- manganese gallium oxide (MnGaO3) [Cc, no. 9]: r²SCAN+U largest atom-resolved magnetic moment 3.37 μ_B, magnetisation μ0M 0.93 T, energy by which FM order is favored over the best competing order 4.3 meV per magnetic atom